indium gallium aluminum arsenide InGaAlAs$_3$ (Cm)
functional: GGA-PBE
reciprocal of the direction-averaged inverse hole effective mass: 0.098 m_0